Simulation summary

Crystal  Space group  Case  Theory  Remark  Result
ZrP2O6F2  -  neutral Vac_O center in a sheet, 33-atom host supercell  r²SCAN  doubtful  IP 7.68 eV
SnGe5Se5Te  P3m1, No. 156  neutral Vac_Sn center, relative to the pure elements, supercell of 48 atoms  optPBE-vdW  doubtful: it includes the strain energy of another functional's geometry  energy of formation 0.24 eV
Cs2CaCd2S4  C2/m  -  HSE06  -  average volume per atom 29.5 A^3/atom
Pt2Ni5  I4/mmm, No. 139  -  PBEsol  -  minimum optical phonon frequency ω_min at the Γ point (imaginary modes negative) 74.76 1/cm
InGeTe3  P-31m  sheet, 1 layer  rVV10  -  electron effective mass 0.10 m_e
SnSi2N4  Cc, No. 9  C_N center (site 2 of 4), 1 in every 16 substituted  r²SCAN  -  substitution energy E_sub 2.77 eV
Ca2RhIr3Sn4  C222, No. 21  As_Sn center (site 2 of 3), 1 in every 12 substituted  HSE06  -  average DOS within approximately ±0.4 eV of the Fermi level 0.386 states/eV per atom
IrCo  I41/amd  (001) surface, 7.4 Å film  PBEsol  -  average DOS within approximately ±0.2 eV of the Fermi level 1.634 states/eV per atom; spin polarization ratio near the Fermi energy -9.46 %; largest on-site spin moment 1.447 μB